DFT results

LDA run on Ge2Bi2Te3Se3 (space group Cm) finished: mixing energy relative to GeBiTe3 and GeBiSe3 in the P-31m structure = 7.023 meV/atom, Hill-averaged shear modulus GH = 14.55 GPa, Young's modulus E in the Hill approximation = 37.06 GPa, ω_max(Γ) of the simulation cell = 298.3 cm^-1, Poisson's ratio (Voigt–Reuss–Hill average) = 0.274